Simulation summary

When MgGe3Zn2O6 in P3m1 (on the lattice of MgSn3Zn2O6) is calculated with rVV10, the mean nearest-neighbour distance is 2.052 angstrom and the Ge-site bond length averaged over the 3 nearest neighbours is 2.131 angstrom. We ran GGA-PBE on VCr2AlO6 in R3 (+2% biaxial strain in the (0001) plane, other dimensions held) (remark: not the ground state) and found that its mean nearest-neighbour distance is 1.972 angstrom, its min. Cr–1NN distance is 2.007 angstrom and its maximum distance from Cr to its first-shell neighbors is 2.067 angstrom. When CsCl-type AlNi (+4.5% (111) biaxial strain, out-of-plane dimension fixed) is calculated with GGA-PBE, the mean nearest-neighbour distance is 2.505 angstrom, the min. Ni–1NN distance is 2.505 angstrom and the maximum distance from Ni to its first-shell neighbors is 2.606 angstrom. When rorisite (CaFCl) (+3.6% (100) biaxial strain, out-of-plane dimension fixed) is calculated with GGA-PBE, the mean nearest-neighbour distance is 2.584 angstrom, the min. F–1NN distance is 2.357 angstrom and the maximum distance from F to its first-shell neighbors is 2.432 angstrom. We ran GGA-PBEsol on SiGe2N4 in #122 (-1.5% (001) biaxial strain, out-of-plane dimension fixed) and found that its mean nearest-neighbour distance is 1.759 angstrom, its min. N–1NN distance is 1.730 angstrom and its maximum distance from N to its first-shell neighbors is 1.832 angstrom. We ran r²SCAN on fcc ScH2 (+3% (001) biaxial strain, out-of-plane dimension fixed) and found that its mean nearest-neighbour distance is 2.107 angstrom, its min. H–1NN distance is 2.107 angstrom and its maximum distance from H to its first-shell neighbors is 2.107 angstrom. We ran GGA-PBE on LuTiO2S in #123 (constrained to the PrTiO2S lattice) and found that its mean nearest-neighbour distance is 2.233 angstrom and its Lu-site bond length averaged over the 12 nearest neighbours is 3.014 angstrom. When Sn2GeC in P-4m2 (+2% biaxial strain in the (001) plane, other dimensions held) is calculated with r²SCAN, the mean nearest-neighbour distance is 2.397 angstrom, the min. C–1NN distance is 2.331 angstrom and the maximum distance from C to its first-shell neighbors is 2.331 angstrom. We ran GGA-PBEsol on Sn3Sb in Pm (on the lattice of Bi3Sb) and found that its mean nearest-neighbour distance is 3.062 angstrom and its Sn-site bond length averaged over the 6 nearest neighbours is 3.229 angstrom. When CrC2 in #191 (constrained to the CrB2 lattice) is calculated with GGA-PBEsol, the mean nearest-neighbour distance is 1.888 angstrom and the C-site bond length averaged over the 3 nearest neighbours is 1.709 angstrom. When CdZn2O3 in #8 (+3.6% (001) biaxial strain, out-of-plane dimension fixed) is calculated with GGA-PBEsol, the mean nearest-neighbour distance is 2.041 angstrom, the min. O–1NN distance is 1.964 angstrom and the maximum distance from O to its first-shell neighbors is 2.220 angstrom. When PdAs2S6 in #12 (constrained to the PdSb2S6 lattice) is calculated with rev-vdW-DF2, the mean nearest-neighbour distance is 2.293 angstrom and the As-site bond length averaged over the 5 nearest neighbours is 2.607 angstrom.